Calculated properties

Crystal; Space group; System; Method; Remark; Result; observed
TlGeTe2; P21/c, No. 14; -; r²SCAN+rVV10, from the elastic constants; -; "polycrystalline P-wave velocity V_P 2.18 km/s; transverse elastic wave velocity v_t of the polycrystalline material 1.16 km/s; θ_D from the elastic constants C_ij 116 K"; -
MoB3As5; P63mc, No. 186; -; r²SCAN; -; theoretical E_gap 0.51 eV; -
Ti5PS4; P-6m2; (20-25) surface; PBEsol; -; γ_surf 1.81 J m⁻²; -
CuTe2; P-3m1, No. 164; -; r²SCAN+rVV10; -; volume per atom 23.2 A^3/atom; -
ScPt3B; Cmm2; -; a calculation of the electrons' pair interaction (RPA screening on LDA's bands); -; electron-electron repulsion parameter μ 0.15; -
Sc2Ir5InB2; P4/mbm, No. 127; -; r²SCAN; -; formation enthalpy -0.81 eV atom⁻¹; -
C11H9BN2F4; P1; -; r²SCAN+rVV10; -; formation enthalpy -0.28 eV atom⁻¹; -
Ta2NbB2; Cmmm, No. 65; -; r²SCAN; -; "crystallographic density D_x 12.43 g/cm^3; ΔE vs. competing phases 58 meV/atom; cohesion energy 7.62 eV atom⁻¹; total density of states (TDOS) at E_F 0.39 per eV per atom"; -
Li5Sc4WIr4AuSn5; I-4; -; r²SCANh; -; magnetic moment 0.00 μB per atom; -
LiYF4; I41/a, No. 88; temperature: 300; Boltzmann equation in PET-MAD, on a structure that the potential relaxed and DFT didn't; -; "average κ_L at 300 K (MLIP, BTE) 5.69 W/m·K; maximum directional lattice thermal conductivity κ_lat at T = 300 K (BTE with MLIP force constants) 6.53 W/m·K; smallest eigenvalue of κ_lat (ML potential, phonon BTE, T = 300 K) 5.27 W/m·K; κ_L,max/κ_L,min at 300 K (MLIP, BTE) 1.24; average lattice thermal conductivity without isotope scattering at 300 K from the Boltzmann transport equation with a machine-learned interatomic potential 5.71 W/m·K; phonon ⟨Γ/ω⟩ at 300 K (MLIP, BTE) 2.10 %"; thermal conductivity = 6.3 W/(m K) (single crystal, 300 K)
Cu3Si(010) surface; Pmmn, No. 59; -; r²SCAN; -; γ_surf 1.26 J m⁻²; -
SnTe3O8; Ia-3, No. 206; -; HSEsol; -; theoretical E_gap 4.85 eV; -
Re2Os7Pt; P-6m2, No. 187; -; r²SCAN; -; bulk modulus K 404 GPa; -
3R-CuFeO2; -; temperature: 300; HSE06; -; "four-phonon scattering rate normalized to the total rate for heat-carrying phonons at 300 K (BTE at the HSE06 level) 10.7 %; Λ_50 at 300 K (phonon BTE, HSE06) 124.2 nm"; -
Li4AgAuSb2; P-4m2, No. 115; -; r²SCAN; -; formation enthalpy -0.54 eV atom⁻¹; -
NaI(21-30) surface; P63/mmc, No. 194; -; r²SCAN; -; γ_surf 0.12 J m⁻²; -
Sc2ZrN3; Immm, No. 71; -; r²SCAN+rVV10; -; reflectance difference between polarizations at 633 nm 23 points; -
Mo2O4(P2O7); Pc; temperature: 300; Boltzmann equation in PET-MAD, on a structure that the potential relaxed and DFT didn't; -; "off-diagonal share of the lattice thermal conductivity at 300 K in an MLIP-based BTE calculation 27.29 %; 4-phonon scattering normalised by total scattering for heat-transporting modes at 300 K (phonon Boltzmann equation, MLFF) 24.0 %; cutoff MFP giving half of the total lattice thermal conductivity at 300 K by the BTE with a machine-learned force field 3.5 nm; BTE-calculated a-axis lattice thermal conductivity κ_L at T = 300 K using a machine learning potential (MLP) 2.28 W/m·K; κ_L along b at 300 K (BTE, MLIP) 1.26 W/m·K; lattice contribution to the c-axis thermal conductivity at 300 K from Boltzmann transport theory with a machine learning potential (MLP) 1.11 W/m·K"; -
ordered BeSiAs1.5P0.5; C2, No. 5; -; strained cells' stresses (r²SCAN); -; AMSET input longitudinal modulus 174 GPa; -
LiAlMo2N4; P-3m1, No. 164; -; r²SCAN; -; theoretical E_gap 0.26 eV; -
NiIrO3; R-3; -; r²SCAN; -; formation enthalpy -0.92 eV atom⁻¹; -
MgZr2N3; I41/amd; -; r²SCAN; -; theoretical E_gap 0.00 eV; -
HgGaAlGeAs4(010) surface; Pc, No. 7; -; r²SCAN; -; ionization potential 5.25 eV; -
RuPtP6; Pn-3; -; HSE06; -; theoretical E_gap 0.10 eV; -
BeH2; Cmce, No. 64; -; HSE06; -; theoretical E_gap 4.81 eV; -
SrClF5; P-1, No. 2; -; PBE0, of the electrons alone, at long wavelengths; -; "birefringence Δn 0.195; optical refractive index 1.445"; -
SmTm9Bi2Pt2Sn7Ge2SiO42; C2/m, No. 12; -; r²SCAN; 4f moments left out; magnetic moment 0.00 μB per atom; -
Ta2NbRh; Fm-3m; -; r²SCAN; -; "ω_p,mid/ω_p,max (principal values) 1; planar-surface α_s 33 %; luminous transmittance in daylight (10 nm film) 8 %; LSPR quality factor −ε′/ε″ (λ = 633 nm) 0.00; power reflection coefficient at 633 nm 66 %; reflectance difference between polarizations at 633 nm 0 points"; -
Sr3PbSeS3; Pm-3m; -; G₀W₀@r²SCAN (with r²SCAN's spin-orbit coupling added); -; "theoretical minimum direct band gap (G0W0+SOC) 1.36 eV; theoretical energy difference between the lowest direct and fundamental quasiparticle gaps (G₀W₀ including spin–orbit coupling) 0.00 eV"; -
Ga2Se3; I-42d; -; HSE06; -; "theoretical E_g^dir 1.82 eV; theoretical band gap including spin-orbit coupling 1.74 eV; crystallographic density D_x 5.00 g/cm^3; ΔE vs. competing phases 20 meV/atom"; "Ga2Se3 (phase not stated): band gap = 2.0 eV; Ga2Se3 (α, sphalerite, F-43m): smallest direct gap = 2.1 eV"
ThRu4As10P2; Pmmm, No. 47; -; r²SCAN; -; "shear elastic modulus 101 GPa; Young's modulus 245 GPa"; -
SrCuZn2; R-3m; -; r²SCAN; -; line resistivity at 8 nm linewidth and 300 K (square cross-section, r2SCAN) 19.0 μΩ cm; -